When CuCrTe2 (space group R-3m) is calculated with GGA-PBEsol, the net magnetic moment μ is 0.75 μ_B/atom.
We ran HSE on Pt2Ni3Co3 (space group #47) (1:1 superlattice) and found that its net magnetic moment μ is 1.20 μ_B/atom.
We ran HSE on Al2IrCo (space group #123) (1:1 superlattice) and found that its net magnetic moment μ is 0.19 μ_B/atom.
When MgFePdPt (space group Pmmm) (2 + 2 superlattice) is calculated with GGA-PBEsol, the net magnetic moment μ is 0.87 μ_B/atom.